Computed values

Q: What does DFT (r2SCAN) give for ScInGa2O6 (space group P-6m2, No. 187) (m/n superlattice, m = 2, n = 2)?
A: The direction-averaged hole mass m_h (harmonic mean) is 2.829 m0.

Q: What does DFT-PBE give for InGaAl2N4 (space group Pm) (1 + 1 superlattice)?
A: The direction-averaged hole mass m_h (harmonic mean) is 0.654 m0.

Task: estimate the RPBE result for Sn2GeSiO8 (space group I-4, No. 82) (remark: doubtful).
Answer: direction-averaged hole mass m_h (harmonic mean) 8.648 m0

Task: estimate the DFT-PBEsol result for Sr2Ca2As2O (space group I4/mmm, No. 139) (m/n superlattice, m = 1, n = 1).
Answer: direction-averaged hole mass m_h (harmonic mean) 0.388 m0

Q: What does DFT-PBE give for In3AlAs2P2 (space group Pmm2, No. 25) (m/n superlattice, m = 2, n = 2)?
A: The direction-averaged hole mass m_h (harmonic mean) is 0.084 m0.

Task: estimate the DFT-PBEsol result for Cd2MgZnTe4 (space group P2221) (2 + 2 superlattice).
Answer: direction-averaged hole mass m_h (harmonic mean) 0.222 m0

Q: What does DFT (LDA) give for HCdOBr (space group P63mc, No. 186)?
A: The direction-averaged hole mass m_h (harmonic mean) is 1.030 m0.

Task: estimate the r2SCAN+rVV10 result for InGaPAs (space group Pmm2) (1 + 1 superlattice).
Answer: direction-averaged hole mass m_h (harmonic mean) 0.135 m0

Task: estimate the r2SCAN+rVV10 result for CuAu-ordered Ga2PAs (space group P-4m2, No. 115).
Answer: direction-averaged hole mass m_h (harmonic mean) 0.177 m0

Q: What does DFT (LDA) give for SnSSe (space group I212121, No. 24) (remark: doubtful)?
A: The direction-averaged hole mass m_h (harmonic mean) is 1.834 m0.